With DFT-PBE, we obtain for PrNi2Ge3 (I4/mmm) an E_f of -0.56 eV atom⁻¹.